First-principles data

GGA-PBE gives a 2D sheet of As1 Ni1 S3 (keeping the NiPS3 lattice) a mean nearest-neighbor separation of 2.286 Å, an out-of-plane distance between the outermost atoms of 2.928 Å and an avg. NN distance at the As site (4 neighbors) of 2.335 Å. GGA-PBEsol predicts that Al1 La2 O6 Ru1 in I4/m (under biaxial strain of +1.5% in the (001) plane, other dimensions fixed) has a mean nearest-neighbor separation of 2.031 Å, a smallest first-neighbour distance of ruthenium of 2.017 Å and a first-shell Ru bond distance (max.) of 2.054 Å. GGA-PBE gives Cd3Zn3P4 in P-43m (on the lattice of Mg3Zn3P4) a mean nearest-neighbor separation of 2.506 Å and an avg. NN distance at the Cd site (4 neighbors) of 2.629 Å. GGA-PBEsol predicts that Co1 Cu1 Ta1 in Cmcm (shear strain of +1.5% between the [001] and [010] directions) has a mean nearest-neighbor separation of 2.480 Å, a smallest first-neighbour distance of copper of 2.325 Å and a first-shell Cu bond distance (max.) of 2.403 Å. GGA-PBEsol predicts that Sn1 Zr3 in Fm-3m (+4.5% [111] uniaxial strain, lateral dimensions fixed) has a mean nearest-neighbor separation of 3.037 Å, a smallest first-neighbour distance of tin of 3.054 Å and a first-shell Sn bond distance (max.) of 3.130 Å. GGA-PBE gives Co2 Cu1 In1 in P3m1 (keeping the Co2CuAl lattice) a mean nearest-neighbor separation of 2.438 Å and an avg. NN distance at the In site (12 neighbors) of 2.648 Å. GGA-PBEsol predicts that K2HgBiF6 in Fm-3m (on the lattice of Rb2HgBiF6) has a mean nearest-neighbor separation of 2.489 Å and an avg. NN distance at the K site (12 neighbors) of 3.356 Å. GGA-PBEsol gives Ni3 Pb1 Pt1 Si1 in P3m1 (keeping the PtNi3GeSi lattice) a mean nearest-neighbor separation of 2.360 Å and a mean first-shell distance at the Pb site of 2.637 Å. PBE+D3(BJ) predicts that ReSSe in R3m (on the lattice of WSSe) has a mean nearest-neighbor separation of 2.438 Å and an avg. NN distance at the Re site (6 neighbors) of 2.471 Å. GGA-PBEsol gives a 2D sheet of Bi1 Sb1 Te3 (-0.75% equibiaxial in-plane strain) a mean nearest-neighbor separation of 3.018 Å, an out-of-plane distance between the outermost atoms of 7.527 Å, a smallest first-neighbour distance of antimony of 2.958 Å and a first-shell Sb bond distance (max.) of 3.172 Å. rVV10 gives Mo1 S1 Te1 in P3m1 (under biaxial strain of +2% in the (0001) plane, other dimensions fixed) a mean nearest-neighbor separation of 2.599 Å, a smallest first-neighbour distance of molybdenum of 2.476 Å and a first-shell Mo bond distance (max.) of 2.765 Å. GGA-PBEsol predicts that Ba2CaWO6 in I4/m (+2.4% biaxial strain in the (110) plane, other dimensions held) has a mean nearest-neighbor separation of 2.148 Å, a smallest first-neighbour distance of oxygen of 1.932 Å and a first-shell O bond distance (max.) of 1.954 Å. GGA-PBEsol predicts that Cu1 O6 Sr2 Tl2 in Cmce (-2.4% [010] uniaxial strain, lateral dimensions fixed) has a mean nearest-neighbor separation of 2.095 Å, a smallest first-neighbour distance of thallium of 2.032 Å and a first-shell Tl bond distance (max.) of 2.103 Å. GGA-PBEsol predicts that α-Si3N4 in P31c (-2.25% biaxial strain in the (0001) plane, other dimensions held) has a mean nearest-neighbor separation of 1.710 Å, a smallest first-neighbour distance of nitrogen of 1.705 Å and a first-shell N bond distance (max.) of 1.732 Å. r2SCAN meta-GGA gives Ge1 Si1 in Pmm2 (keeping the SiSn lattice) a mean nearest-neighbor separation of 2.575 Å and an avg. NN distance at the Ge site (4 neighbors) of 2.615 Å. GGA-PBEsol gives C1 Mo1 N1 Ti1 in Cm (under biaxial strain of -3.6% in the (001) plane, other dimensions fixed) a mean nearest-neighbor separation of 1.981 Å, a smallest first-neighbour distance of carbon of 1.951 Å and a first-shell C bond distance (max.) of 2.089 Å.